We ran r2SCAN+SOC on InGa5P5Sb in #156 ((0001) biaxial strain, ε = +1.2%) and found that its volume is 22.9 Å³ per atom.

We ran r2SCAN on Lu2Sc4Bi3Te3 in #12 and found that its volume is 27.2 Å³ per atom.

When MgSn5 in #189 (+1.5% uniaxial strain parallel to [0001]) is calculated with PET-MAD-S 1.6 (machine-learned potential), the volume is 26.1 Å³ per atom.

We ran PET-MAD-S 1.6 (machine-learned potential) on In5GaSb6 in P-4m2 and found that its volume is 33.9 Å³ per atom.